With transition-state theory on rev-vdW-DF2//r²SCAN+rVV10, we obtain for the reaction aniline → C6H6N* + H* (by C-H scission) on Co(0001)-(1×1)-H with H in fcc sites (10 Pa gas pressure, 0.84 nm² cell) (remark: this method missed its lab check on sticking probabilities; with estimated vibrations) a log10 of the first-order rate constant for reaction of the adsorbed species, in s⁻¹, at 250 °C of -9.5. Calculations on adsorbed Mo(C6H6)2 on the O-terminated TiN(111) surface, where O fully occupies the next N layer and every third O carries one H (intact molecule, surface coverage 1.08 nm^-2) with r²SCAN+rVV10 (remark: an idealized termination) yield a net Bader charge of the adsorbate of 0.16 e and an adsorbate-induced work function change of -0.63 eV. Calculations on H2 adsorbed on a full inhibitor layer of acetic acid (bound by AcOH + OH* → C2H3O2* + H2O; 4.5 per nm²) on hydroxylated monoclinic ZrO2(-111), with 4.5 bridging OH per nm² (1.33 nm² cell) with optB88-vdW//r²SCAN+rVV10 (remark: r2SCAN+rVV10 missed its lab check on layers' densities and losses) yield a non-dissociative adsorption energy (negative if bound) of -0.23 eV. With transition-state theory on optB88-vdW//r²SCAN+rVV10, we obtain for HfCl4 adsorbed on a full inhibitor layer of (dimethylamino)trimethylsilane (bound by SiMe3(NMe2) + H* → SiC3H9* + C2H7N; 3.4 per nm²), less one molecule per cell, on amorphous InGaZnO4 surface with an OH density of 6.9 nm⁻² (10 Pa gas pressure, 1.16 nm² cell) (remark: not checked against measurements; it binds more strongly between the inhibitors; one patch of a glass that a learned potential made; the slab has a lower form; with estimated vibrations) a log10 of the equilibrium fractional coverage of the molecular (non-dissociated) precursor state at 250 °C, ignoring its reactions of -7.2.